Calculated properties

The (10-11) surface of V<sub>4</sub>Cr<sub>2</sub>Mn<sub>3</sub> (P-3m1) (12.6 Å thick) was studied in PBEsol, where its surface energy σ equals 3.53 J/m².